Simulation summary

Within transition-state theory on rev-vdW-DF2//r2SCAN+rVV10 (no better than guessing on published processes), the initial uptake of HfCl4 after the inhibitor butanoic acid (100 Pa; a full layer wherever it stays) on bare W(110) versus amorphous Si₃N₄ with 4.3 NH₂ and 4.3 NH per nm² (precursor at 10 Pa) (remark: this method missed its lab check on sticking probabilities; first steps on ideal surfaces, not a film's selectivity; one patch of a glass that a learned potential made; the limits are for a further step that takes 1 s or no time; the slab has a lower form; this approach missed its lab check on selectivity; uptake on Si3N4 is rough; uptake on W(110) is rough) is found to have a lower bound on the base-10 logarithm of the uptake rate on W(110) relative to Si₃N₄ at 150 °C of 0.4, a lower bound on the base-10 logarithm of the uptake rate on W(110) relative to Si₃N₄ at 250 °C of -2.0, a lower bound on the base-10 logarithm of the uptake rate on W(110) relative to Si₃N₄ at 350 °C of -3.6, an upper bound on log10 of the uptake-rate ratio, W(110) to Si₃N₄, at 150 °C of 10.6, an upper bound on log10 of the uptake-rate ratio, W(110) to Si₃N₄, at 250 °C of 8.9 and an upper bound on log10 of the uptake-rate ratio, W(110) to Si₃N₄, at 350 °C of 7.7.